With DFT-PBEsol, we obtain for the band of the Si-O stretch of OH bonded to Ru and Si (mixed with the C-C stretch of CH2 bonded to two C; 2 modes per cell) at the reacting site after the step Ru(chd)(CO)3 → Ru(chd)(CO)2* + CO (chd = 1,3-cyclohexadiene) on α-cristobalite SiO2(101) with 4.9 single silanols per nm² (1.6 nm² cell) (remark: such values missed their lab check in r2SCAN+rVV10; the product may have lower forms) an intensity-weighted centroid of the harmonic frequencies of 868 cm⁻¹.